First-principles data

The (110) surface of FePt5Zn4 (P4/mmm) (4.0 Å film) was studied in HISS, where its net moment equals 0.39 μB per atom.